Computed values

1. BaSrNi2O6 in Fm-3m: PET-OMat-S (machine-learned potential) atomic volume 12.6 Å3/atom
2. Sr2Ta2O7 in C2/m: AM05 calculated E_gap 4.53 eV; vs observed: Sr2Ta2O7 (Cmcm): band gap 4.6 eV (powder)
3. orthorhombic Hf5VPd4 in Cmmm, orthorhombic: MACE-MPA-0 (machine-learned potential) (remark: doubtful: the cell and its end members may not have kept one structure) energy relative to the composition-weighted average of V3Pd2 and Hf3Pd2 in their I4/mmm forms -2.249 meV per atom
4. orthorhombic TaNbGe in Fmmm, orthorhombic, +2% uniaxial strain along [001], other dimensions held: HSE06 softest optical mode frequency at q = 0 (negative if unstable) 36.75 cm^-1
5. InVSe2 in P-6m2: r²SCAN DOS within ~0.4 eV of E_F 0.536 states/eV per atom
6. trigonal Cu3AuSn2 in P-3m1, trigonal: LDA DOS within ~0.2 eV of E_F 0.336 states/eV per atom
7. orthorhombic Zr2Ti3VO2 in Imm2, orthorhombic, -3.6% uniaxial strain along [010], other dimensions held: r²SCAN calculated E_gap 0.00 eV
8. hexagonal LaTeF in P6_3/mmc, hexagonal, on the lattice of LaSeF: HISS+SOC calculated E_gap 1.40 eV